Calculated properties

PBEsol ΔSCF on r2SCAN+rVV10 geometries run on a-SiO2 (4.1 OH/nm²), O atom (in C2H6HfO2; bonded to C and Hf; accepting an H bond from O; one of 2 alike) of the adsorbed product of the step O-H* + O-Hf(OMe)3* → (O)2Hf(OMe)2* + MeOH (earlier: Hf(OMe)4 monomer binds at O-H and loses OMe as MeOH), surface coverage 0.69 nm⁻² (remark: its lab check passed, but had no case like this; one small patch, and a learned potential made the glass; the surface is metastable, as it has a lower form; the product may have lower forms) finished: O 1s XPS peak position on a binding-energy scale zeroed at the adsorbate-free surface's vacuum level and calibrated with one measured line = 537.58 eV, binding energy offset of the oxygen 1s photoemission peak from the substrate's own peak = -0.58 eV
r2SCAN ΔSCF on r2SCAN+rVV10 geometries run on Mo(110) with half a monolayer of O adsorbed at three-fold hollows in a (2×1) pattern, O atom (bonded to C, and to 2 Mo of the surface; O-C 1.19 Å, O-surface Mo 2.36 to 2.58 Å) of intact adsorbed W(CO)6, surface coverage 0.89 nm⁻² (remark: its lab check passed, but had no case like this; at best metastable, as a reacted form is lower) finished: oxygen 1s electron binding energy below the Fermi level after calibration against a single experimental peak = 532.63 eV
r2SCAN ΔSCF on r2SCAN+rVV10 geometries run on clean Pt(111), O atom (bonded to 3 Pt of the surface) of the adsorbed product of the step MoO2Cl2 → MoOCl2* + O*, surface coverage 0.94 nm⁻² (remark: its lab check passed, but had no case like this; the program warned about the relaxation's electronic state; the product may have lower forms) finished: oxygen 1s electron binding energy below the Fermi level after calibration against a single experimental peak = 529.88 eV
r2SCAN ΔSCF on r2SCAN+rVV10 geometries run on clean Ta(110), O atom (in OH; bonded to H, and to 3 Ta of the surface) of reacted acetic acid (split into C2H3O (on Ta) and OH (on Ta)), surface coverage 0.81 nm⁻² (remark: other products may be lower) finished: oxygen 1s electron binding energy below the Fermi level after calibration against a single experimental peak = 532.77 eV
r2SCAN ΔSCF on r2SCAN+rVV10 geometries run on bare Si(100), with buckled dimers (p(2×2)), O atom (bonded to H and C, and to Si of the surface) of intact adsorbed iPrOH, coverage 0.85 per nm² finished: O 1s XPS peak position on a binding-energy scale zeroed at the adsorbate-free surface's vacuum level and calibrated with one measured line = 539.74 eV
PBEsol ΔSCF on r2SCAN+rVV10 geometries run on Si-terminated (0001) surface of 4H-SiC with one hydrogen atom adsorbed on each terminal Si, O atom (in HO2; bonded to H and O) of reacted O3 (split into OH (with H from the slab, on Si) and HO2 (with H from the slab, on Si)), surface coverage 1.02 nm⁻² (remark: other products may be lower; less sure, as electrons probably drifted into a level that the hole pulls down) finished: O 1s XPS peak position on a binding-energy scale zeroed at the adsorbate-free surface's vacuum level and calibrated with one measured line = 538.63 eV
r2SCAN ΔSCF on r2SCAN+rVV10 geometries run on amorphous Al2O3 with 7.2 OH per nm², surface O atom (bonded to H and Al; accepting an H bond from O; 0.5 Å below the surface's top heavy atom) (remark: one small patch, and a learned potential made the glass; the surface is metastable, as it has a lower form) finished: O 1s BE (vs. E_vac, one-point calibration to experiment) = 537.19 eV, binding energy offset of the oxygen 1s photoemission peak from the substrate's own peak = 1.16 eV, initial-state contribution to the O 1s core-level shift relative to the substrate peak = 0.16 eV, relaxation contribution to the O 1s chemical shift with respect to the substrate peak = 1.00 eV
HSE06 ΔSCF on r2SCAN+rVV10 geometries run on monoclinic HfO2(-111) hydroxylated to 2.3 bridged and 2.3 terminal OH groups/nm², O atom (in HHfI2O; bonded to H and Hf, and to Hf of the surface) of the adsorbed product of the step O-HfI3* + H2O → O-HfI2(OH)* + HI (earlier: HfI4 binds at O-H and loses I as HI), surface coverage 0.76 nm⁻² (remark: its lab check passed, but had no case like this; the product may have lower forms) finished: O 1s XPS peak position on a binding-energy scale zeroed at the adsorbate-free surface's vacuum level and calibrated with one measured line = 536.92 eV, binding energy offset of the oxygen 1s photoemission peak from the substrate's own peak = 1.73 eV